In2GaAsSb2 (C2), C2 ordering, 56% unlike pairs
functional: DFT (PBEsol)
crystallographic density Dx: 6.962 g/cm3
average nearest-neighbor distance: 2.788 Å
a: 7.387 Å
lattice parameter b: 12.23 Å
unit-cell edge length c: 6.954 Å
β (conventional cell): 110.3 °

Ru2GeSi (P21), +1.6% uniaxial strain along [001]
functional: DFT (PBEsol)
volume per atom: 13.6 Å3/atom

Y3Sc2AlN6 (P3m1), +2.4% [11-20] uniaxial strain
functional: PET-OMat-S (machine-learned potential)
volume per atom: 12.8 Å3/atom

ordered Ta0.5Nb0.5O2 (Cmmm), 20 GPa
functional: MACE-MPA-0 (machine-learned potential)
volume per atom: 11.3 Å3/atom

ScInAlN3 (P3m1)
functional: PET-OMAD-S (machine-learned potential)
isotropic shear modulus μ (Hill approximation): 120.0 GPa
modulus of elasticity (Hill average): 302.3 GPa
elastic constant C11: 388.8 GPa
elastic constant C12: 135.8 GPa
elastic constant C13: 101.9 GPa
elastic constant C33: 432.0 GPa

Fe3PtB4 (Imm2)
functional: MACE-MPA-0 (machine-learned potential)
remark: doubtful: it relaxed to a cell whose proportions differ from the given one's by over 8%; without LO-TO splitting
ω_max(Γ): 676 cm⁻¹

SrAg4AsSb (R3m)
functional: PET-OMAD-S (machine-learned potential)
lowest zone-center optical phonon frequency (negative if imaginary): 50.26 cm⁻¹

Y3NiAlS7 (P63), spins alternating (0001) planes
functional: DFT (PBE)
largest atomic spin magnetic moment: 1.102 μB
energy with respect to the ferromagnetically initialized state: -54.38 meV per Ni atom

ordered ZrS0.5Se1.5 (P3m1)
functional: PBE+D3(BJ)
crystallographic density Dx: 5.273 g/cm3
average nearest-neighbor distance: 2.641 Å
a: 3.710 Å
unit-cell edge length c: 11.92 Å
average Zr-site bond length (6 nearest neighbors): 2.653 Å

HfVS4 (C2/m), non-spin-polarized
functional: SCAN
remark: doubtful
DOS within ~0.4 eV of EF: 0.543 states/eV per atom

Li2CuW2O8 (P-1), +1.5% [100] uniaxial strain
functional: revPBE
remark: doubtful
harmonic average of the effective mass of holes over crystal directions: 1.620 m_0

ordered In0.4Al0.6P0.4As0.6 (Cm), +0.8% [001] uniaxial strain
functional: PBE+D3(BJ)
calculated energy gap: 1.01 eV